Computed values

r2SCAN gives Eu₆AgIn in P6̄m2, #187 a maximum site-projected spin moment of 7.154 Bohr magnetons. PBEsol predicts that Mn₂Co₂N in P4/mmm, #123 ((110) biaxial strain, ε = +2%) has a volume of 10.4 A^3/atom.